r2SCAN+rVV10 gives Bi(0001) (R-3m) on top of Co2MnGe(111) (Fm-3m) an ideal work of separation (W_sep) of 2.61 J/m^2, a shortest interatomic distance across the interface of 2.58 angstrom and a contact potential difference of 0.259 eV. r2SCAN+rVV10 predicts that LaSe(100) (Fm-3m) on top of Ba2ZrO4(001) (I4/mmm) (remark: this method failed a lab check: work of separation) has an ideal work of separation (W_sep) of 1.25 J/m^2.